Ba4Ag2Ga (R-3m, No. 166), substitutional Pt on the Ag site, 1/8 substitution by r2SCAN+SOC => density of states within about 0.4 eV of the Fermi level 0.752 states/eV per atom
YIr3AlB (P6_3/mmc, No. 194) by HSE06 => density of states within about 0.4 eV of the Fermi level 0.341 states/eV per atom, shear modulus (Hill average) 105.4 GPa, Young's modulus (Hill average) 272.6 GPa, highest zone-centre vibration of the computed cell 566.9 cm⁻¹, Poisson's ratio (Hill average) 0.293, longitudinal speed of sound in a polycrystal 5.285 km/s
Sc4As3Se (Cmmm, No. 65) by SG4 => density of states within about 0.4 eV of the Fermi level 0.273 states/eV per atom
MoAl4 (Cm, No. 8) by r2SCAN => density of states within about 0.4 eV of the Fermi level 0.330 states/eV per atom
ScHf3Al8 (Cm, No. 8) by r2SCAN => density of states within about 0.4 eV of the Fermi level 0.332 states/eV per atom
Yb2Pd2In (P4/mbm, No. 127), neutral antisite Yb on the In sublattice, 40-atom simulation cell by PBEsol (remark: doubtful: the average over energy may be far from the value at the Fermi level itself, and can even change the other way) => density of states within about 0.4 eV of the Fermi level 5.421 states/eV per atom
Sr2Au3Al6 (P31m, No. 157), substitutional Ca on the Sr site, 1/6 substitution by r2SCAN+rVV10 => density of states within about 0.4 eV of the Fermi level 0.382 states/eV per atom
Co3Ni2Cu2 (R3m, No. 160), substitutional Al on the Co site (next to 9 Co and 3 Ni), x_Al = 16.7% by r2SCAN+rVV10 => density of states within about 0.4 eV of the Fermi level 0.776 states/eV per atom, spin polarisation near the Fermi level -60.71 %, net spin moment of the cell 11.34 μB, largest spin moment on one atom 1.982 μB
Co2Pd3Ni3 (Cm, No. 8), neutral antisite Ni on the Pd sublattice (next to 4 Co, 5 Ni and 3 Pd), 24-atom simulation cell by HSE06 => density of states within about 0.4 eV of the Fermi level 0.289 states/eV per atom, spin polarisation near the Fermi level -28.25 %, net spin moment of the cell 24.88 μB, largest spin moment on one atom 2.265 μB
copper(I) hexafluoroantimonate (CuSbF6) (Fm-3m, No. 225) by r2SCAN => density of states within about 0.4 eV of the Fermi level 0.337 states/eV per atom, spin polarisation near the Fermi level -29.61 %, largest spin moment on one atom 0.091 μB
YScCS (R3m, No. 160), substitutional N on the C site, 1/13 substitution by PBEsol => density of states within about 0.4 eV of the Fermi level 0.094 states/eV per atom
Ta6SnPb (F4132) by BEEF-vdW => density of states within about 0.4 eV of the Fermi level 0.973 states/eV per atom
Ta6W5Al (C2/m, No. 12), substitutional Cr on the W site (site 3 of 3), 1/10 substitution by r2SCAN => density of states within about 0.4 eV of the Fermi level 0.676 states/eV per atom
Sr2Ir3AgSn4 (P-4m2, No. 115), neutral antisite Ag on the Sn sublattice (site 1 of 3), 30-atom simulation cell by r2SCAN+SOC => density of states within about 0.4 eV of the Fermi level 0.576 states/eV per atom
SnGe11 (C222, No. 21), neutral native Ge interstitial, 24-atom simulation cell by vdW-DF3-opt2 => density of states within about 0.4 eV of the Fermi level 0.279 states/eV per atom
ordered Sr0.25Ca0.75Ag (Pmm2, No. 25), substitutional Pb on the Ag site (next to 2 Ag, 6 Ca and 1 Sr), 1/16 substitution by r2SCAN => density of states within about 0.4 eV of the Fermi level 0.528 states/eV per atom